Task: estimate the ωB97M-V/SMD//B3LYP-D4 with 12 explicit outer waters result for [Pd(C₂H₃N₃)₂(H₂O)₂]²⁺ in aqueous solution (square planar, singlet, ligand bound by 2 ring N, protonated at ring N ×2; ligand, in any protonation state: 1,2,4-triazole).
Answer: net IAO charge on the outer-sphere waters 0.49 e